First-principles data

Formula, Space group, System, Theory, Remark, Result
FeCrSe2, #115, -, HSE06, not the ground state, density of states within about 0.2 eV of the Fermi level 0.294 states/eV per atom; spin polarisation near the Fermi level -0.95 %; largest spin moment on one atom 3.110 μB
InAuSc, #216, -, HSE06, -, density of states within about 0.2 eV of the Fermi level 0.806 states/eV per atom; mean Fermi velocity 3.954 10⁵ m/s
TaGe2, P6222, at 20 GPa, r2SCAN+SOC, -, density of states within about 0.2 eV of the Fermi level 0.331 states/eV per atom
ordered Hf0.5Ti0.5Se2, #12, -, rVV10, -, density of states within about 0.2 eV of the Fermi level 0.210 states/eV per atom; shear modulus (Hill average) 22.48 GPa; Young's modulus (Hill average) 55.93 GPa; Poisson's ratio (Hill average) 0.244
GaTa2C, #160, -, r2SCAN, -, "density of states within about 0.2 eV of the Fermi level 0.327 states/eV per atom; mean Fermi velocity 5.785 10⁵ m/s; Drude plasma energy (mean over directions) 5.122 eV; Drude plasma energy (in the basal plane) 6.005 eV; Drude plasma energy (along c) 2.563 eV; resistivity times mean free path, ρλ (mean over directions) 13.09 10⁻¹⁶ Ω m²"
GaV5, #65, at the lattice parameters of V5Si, optB86b-vdW, -, density of states within about 0.2 eV of the Fermi level 1.043 states/eV per atom
W2B, I4/mcm, "+1.5% biaxial strain in the (110) plane, other dimensions held", HSE06, -, density of states within about 0.2 eV of the Fermi level 0.439 states/eV per atom
VZr2N3, #71, -, PBEsol, -, density of states within about 0.2 eV of the Fermi level 0.494 states/eV per atom; spin polarisation near the Fermi level 24.84 %; shear modulus (Hill average) 144.9 GPa; Young's modulus (Hill average) 365.4 GPa; largest spin moment on one atom 1.069 μB; Poisson's ratio (Hill average) 0.261